With GGA-PBE, we obtain for a (11-20)-oriented rhombohedral WSiC2 surface (R3m) (9.3 Å slab) a surface energy σ of 1.92 J/m². Calculations on a (11-20)-oriented rhombohedral ordered In0.5Al0.5Sb surface (R3m) (6.7 Å slab) with GGA-PBE (remark: doubtful: it includes the strain energy of another functional's geometry) yield a surface energy σ of 0.47 J/m². Calculations on a (0 0 1)-oriented monoclinic RhCo surface (C2/m) (7.9 Å slab) with r²SCAN (remark: doubtful: it includes the strain energy of another functional's geometry) yield a surface energy σ of 2.33 J/m². Calculations on a (1 1 0)-oriented monoclinic BaMg2N2 surface (P2/m) (5.4 Å slab) with GGA-PBE yield a surface energy σ of -0.01 J/m². With RPBE, we obtain for a (0001)-oriented D019 Ti3Sn surface (7.0 Å slab) (remark: doubtful: it includes the strain energy of another functional's geometry) a surface energy σ of 1.53 J/m². With MACE-MPA-0 (machine-learned potential), we obtain for a (1 0 0)-oriented orthorhombic W2CoPtP2 surface (Pmn2_1) (7.9 Å slab) a surface energy σ of 1.60 J/m². With PET-OMat-S (machine-learned potential), we obtain for the (110) surface of CoNiSi2 (Pmm2) (4.4 Å film) a surface energy σ of 1.16 J/m². With r2SCAN+rVV10, we obtain for the (0 0 1) face of tetragonal Cd (cadmium) (I4/mmm) (13.1 Å slab) (remark: doubtful: it includes the strain energy of another functional's geometry) a surface energy σ of 1.11 J/m². Measurements on Cd (phase not stated) find a mean surface energy of 0.67 J/m² (573 K). Calculations on a (1 0 0)-oriented orthorhombic CoMnAs2 surface (Pmn2_1) (6.9 Å slab) with GGA-PBE yield a surface energy σ of 1.09 J/m². Calculations on a (0 0 1)-oriented C49 zirconium disilicide surface (3.7 Å slab) with PET-OMAD-S (machine-learned potential) yield a surface energy σ of 1.74 J/m². Calculations on the (10-10) surface of TiMoN2 (P-3m1) (12.3 Å film) with GGA-PBEsol yield a surface energy σ of 1.81 J/m². With PET-OMAD-S (machine-learned potential), we obtain for the (001) surface of MoSi2-type Au2Al (I4/mmm) (13.1 Å film) a surface energy σ of 1.44 J/m².